Computed values

* orthorhombic Bi₃TaO₇ (C222₁): r²SCAN shifted to the HSE06 gap + spin-orbit coupling direct optical absorption onset E_onset at 1 μm⁻¹ 3.13 eV, computed absorption onset relative to the band gap 0.14 eV, direct optical absorption onset E_onset at 10 μm⁻¹ 3.56 eV, α_direct at λ = 589 nm 0.00 per μm, maximum theoretical PV efficiency for a 0.5-micrometer-thick absorber (direct absorption only) 3.0 %
* orthorhombic MgS (Pmmn): r²SCAN shifted to the HSE06 gap direct optical absorption onset E_onset at 1 μm⁻¹ 4.54 eV, computed absorption onset relative to the band gap 0.10 eV, direct optical absorption onset E_onset at 10 μm⁻¹ 5.34 eV, α_direct at λ = 589 nm 0.00 per μm, maximum theoretical PV efficiency for a 0.5-micrometer-thick absorber (direct absorption only) 0.0 %
* triclinic C₁₄H₄₀N₆O₁₆ (P-1): r²SCAN+rVV10 shifted to the HSE06 gap direct optical absorption onset E_onset at 1 μm⁻¹ 5.67 eV, computed absorption onset relative to the band gap 0.50 eV, direct optical absorption onset E_onset at 10 μm⁻¹ 6.57 eV, α_direct at λ = 589 nm 0.00 per μm, maximum theoretical PV efficiency for a 0.5-micrometer-thick absorber (direct absorption only) 0.0 %
* Rb2CdNp3O12 (C2/c): r²SCAN shifted to the HSE06 gap direct optical absorption onset E_onset at 1 μm⁻¹ 2.94 eV, computed absorption onset relative to the band gap 0.04 eV, direct optical absorption onset E_onset at 10 μm⁻¹ 4.29 eV, α_direct at λ = 589 nm 0.00 per μm, maximum theoretical PV efficiency for a 0.5-micrometer-thick absorber (direct absorption only) 1.4 %